Calculated properties

At the r²SCAN+rVV10 level, CsSnBSe3 (P-1) shows a calculated density of 4.40 g/cc and a cohesive energy per atom of 3.74 eV atom⁻¹. In the lab, BiCuS2 (emplectite, Pnma) shows a density of 6.38 g/cm³ (298 K). At the r2SCAN level, BiCuS2 (R-3m, no. 166) shows a calculated density of 7.04 g/cc, an energy relative to competing phases of 141 meV atom⁻¹ and a cohesive energy per atom of 3.24 eV atom⁻¹. According to r²SCAN+U, K2MgCoF6 (Fm-3m, no. 225) has a calculated density of 3.51 g/cc and an energy relative to competing phases of 2 meV atom⁻¹. According to r2SCAN, potassium tin triiodide (R-3, no. 148) has a calculated density of 3.78 g/cc, an energy relative to competing phases of 19 meV atom⁻¹ and a cohesive energy per atom of 2.56 eV atom⁻¹. At the r2SCAN level, Y2Sc3Cu5Ge5 (R3m) shows a calculated density of 6.29 g/cc, an energy relative to competing phases of 31 meV atom⁻¹, a cohesive energy per atom of 4.65 eV atom⁻¹ and a density of states at the Fermi level of 0.13 per eV per atom. According to r²SCAN+rVV10, copper sesquioxide (R-3c, no. 167) has a calculated density of 6.26 g/cc, an energy relative to competing phases of 54 meV atom⁻¹ and a cohesive energy per atom of 3.98 eV atom⁻¹. At the r²SCAN+U level, LiNi2MnO4 (P1, no. 1) shows a calculated density of 5.56 g/cc and an energy relative to competing phases of 6 meV atom⁻¹. At the r²SCAN+U level, LiBe2MoO4 (R-3m, no. 166) shows a calculated density of 4.33 g/cc. At the r2SCAN level, Ba3MgSb2O9 (P63/mmc, no. 194) shows a calculated density of 6.36 g/cc, an energy relative to competing phases of -65 meV atom⁻¹ and a cohesive energy per atom of 5.10 eV atom⁻¹. According to r²SCAN+rVV10, HgPtSe3 (R-3) has a calculated density of 9.14 g/cc, an energy relative to competing phases of 56 meV atom⁻¹ and a cohesive energy per atom of 3.31 eV atom⁻¹. At the r2SCAN level, Al2B2P2O11 (C2, no. 5) shows a calculated density of 1.74 g/cc and a cohesive energy per atom of 6.10 eV atom⁻¹. According to PBE, YIr3 (Pm-3m, no. 221) has a calculated density of 16.59 g/cc, a cohesive energy per atom of 6.94 eV atom⁻¹ and a density of states at the Fermi level of 1.13 per eV per atom. At the r2SCAN level, Zr5Ge3B (P63/mcm, no. 193) shows a calculated density of 7.01 g/cc, an energy relative to competing phases of 20 meV atom⁻¹, a cohesive energy per atom of 6.05 eV atom⁻¹ and a density of states at the Fermi level of 0.54 per eV per atom. According to PBE, Ca4Cu3O7 (Immm, no. 71) has a calculated density of 4.44 g/cc, a cohesive energy per atom of 4.79 eV atom⁻¹ and a density of states at the Fermi level of 0.20 per eV per atom. According to PBE, Pb3La2Br12 (P-3, no. 147) has a calculated density of 5.70 g/cc, an energy relative to competing phases of 35 meV atom⁻¹ and a cohesive energy per atom of 3.40 eV atom⁻¹. According to r2SCAN, ZnCoSe2 (R3m, no. 160) has a calculated density of 5.32 g/cc, an energy relative to competing phases of 8 meV atom⁻¹ and a cohesive energy per atom of 3.38 eV atom⁻¹. According to r2SCAN, Na2PbTiO4 (C2, no. 5) (nonmagnetic calculation) has a calculated density of 4.96 g/cc and a cohesive energy per atom of 4.88 eV atom⁻¹. In experiments on ZnSb (Pbca), the density is 6.33 g/cm³ (300 K). According to r²SCAN+rVV10, zinc monoantimonide (P4/nmm, no. 129) has a calculated density of 6.76 g/cc, an energy relative to competing phases of 146 meV atom⁻¹, a cohesive energy per atom of 2.15 eV atom⁻¹ and a density of states at the Fermi level of 0.39 per eV per atom. At the r2SCAN level, MnFeSn4 (I422) shows a calculated density of 8.10 g/cc, an energy relative to competing phases of 88 meV atom⁻¹, a cohesive energy per atom of 3.42 eV atom⁻¹ and a density of states at the Fermi level of 0.46 per eV per atom. According to PBEsol, KCuThS3 (Cmcm, no. 63) has a calculated density of 4.92 g/cc. At the r²SCAN+rVV10 level, B6As3S (P-3m1, no. 164) shows a calculated density of 3.63 g/cc and a cohesive energy per atom of 5.14 eV atom⁻¹. According to r²SCAN+D4, tantalum oxide trifluoride (I-43m, no. 217) has a calculated density of 6.17 g/cc and an energy relative to competing phases of 130 meV atom⁻¹. At the r2SCAN level, Na2BaZnAs2 (Pmc21) shows a calculated density of 4.21 g/cc, an energy relative to competing phases of 3 meV atom⁻¹ and a cohesive energy per atom of 2.71 eV atom⁻¹. At the r²SCAN+U level, Li3CoO2(O2)2 (R-3m, no. 166) shows a calculated density of 3.49 g/cc, an energy relative to competing phases of 18 meV atom⁻¹ and a density of states at the Fermi level of 0.14 per eV per atom. At the r2SCAN level, CsKCo2O5 (R-3m) shows a calculated density of 4.00 g/cc and a cohesive energy per atom of 4.13 eV atom⁻¹. At the r²SCAN+rVV10 level, disodium tin trioxide (C2/c, no. 15) shows a calculated density of 4.96 g/cc, an energy relative to competing phases of -118 meV atom⁻¹ and a cohesive energy per atom of 4.36 eV atom⁻¹. At the r²SCAN+rVV10 level, ThS2O7(SO4) (C2, no. 5) shows a calculated density of 4.29 g/cc, an energy relative to competing phases of 18 meV atom⁻¹ and a cohesive energy per atom of 5.10 eV atom⁻¹. According to r2SCAN, NiSiP2 (P-4m2, no. 115) has a calculated density of 3.70 g/cc, an energy relative to competing phases of 56 meV atom⁻¹, a cohesive energy per atom of 4.34 eV atom⁻¹ and a density of states at the Fermi level of 0.40 per eV per atom. According to r2SCAN, V2TcSi (Ama2) has a calculated density of 7.35 g/cc, an energy relative to competing phases of -25 meV atom⁻¹, a cohesive energy per atom of 5.72 eV atom⁻¹ and a density of states at the Fermi level of 0.53 per eV per atom. At the r2SCAN level, MgMn2O4 (I41/amd) shows a calculated density of 4.33 g/cc, an energy relative to competing phases of -9 meV atom⁻¹ and a cohesive energy per atom of 5.15 eV atom⁻¹. At the r²SCAN+U level, LiZnCrF6 (P312, no. 149) shows a calculated density of 3.96 g/cc and an energy relative to competing phases of 28 meV atom⁻¹. At the PBE level, Ti3Nb3Sn2 (R32, no. 155) shows a calculated density of 7.43 g/cc, an energy relative to competing phases of 0 meV atom⁻¹, a cohesive energy per atom of 5.63 eV atom⁻¹ and a density of states at the Fermi level of 1.63 per eV per atom.